ZrSeTe, 2D sheet by DFT (LDA) => work function 5.16 eV